Computed values

We ran DD-PBE0 on HSE06 geometries on a substitutional Cu impurity at the Hf site in monoclinic hafnium(IV) oxide (P2_1/c) (charge -1, spin 1, about C1 symmetry, nucleus: Hf with 7 O at 2.04 to 2.24 Å, 3.08 Å from the atom with the most spin) (remark: hardly checked against measurements for such a metal; the ground state is unsure; the isotropic part lacks core polarization) and found that its isotropic component of the ¹⁷⁷Hf hyperfine tensor is -5.43 MHz and its b(¹⁷⁷Hf) in A∥ = a + 2b is 0.30 MHz.